Simulation summary

Compound & System & Functional & Remark & Result \\
\hline
free-standing (001) slab of antipolar orthorhombic (Pbca) Hf$_{0.5}$Zr$_{0.5}$O$_2$ with 6 cation layers & orientation given in the axes of a 10.0 × 5.2 × 5.1 Å cell, Hf planes alternating with Zr planes, 5 H$_2$O per surface, in-plane cell area 53 Å² & r2SCAN+rVV10 & not checked against measurements & mean QTAIM charge of the cations in cation plane 1 from the surface (top and bottom averaged) 2.69 e; mean QTAIM charge of the cations in cation plane 2 from the surface (top and bottom averaged) 2.67 e; mean QTAIM charge of the cations in cation plane 3 from the surface (top and bottom averaged) 2.67 e \\
slab model of the orthorhombic Pbcn ZrO$_2$ (110) surface (free-standing, 2 cation layers) & indices in the a, b, c = 5.0, 5.6, 5.2 Å setting, adsorbate-free, no symmetry breaking allowed & r2SCAN+rVV10 & not checked against measurements; the Pbcn crystal isn't quite a minimum; keeps its phase only while its symmetry is held & mean QTAIM charge of the cations in cation plane 1 from the surface (top and bottom averaged) 2.63 e \\
substrate-free HfO$_2$ film with a thickness of 8 cation layers, cut parallel to the (101) plane of the polar Pca21 crystal & polar along c, unpassivated, lateral cell optimized, areas and face polarities as cut & r2SCAN+rVV10 & not checked against measurements; the film left that phase as it relaxed, and what it became depends on the search & layer-averaged cation Bader charge (cation layer 1, numbered from the positive face of the polarisation) 2.58 e; layer-averaged cation Bader charge (cation layer 2, numbered from the positive face of the polarisation) 2.64 e; layer-averaged cation Bader charge (cation layer 3, numbered from the positive face of the polarisation) 2.65 e; layer-averaged cation Bader charge (cation layer 4, numbered from the positive face of the polarisation) 2.65 e; layer-averaged cation Bader charge (cation layer 5, numbered from the positive face of the polarisation) 2.65 e; layer-averaged cation Bader charge (cation layer 6, numbered from the positive face of the polarisation) 2.65 e \\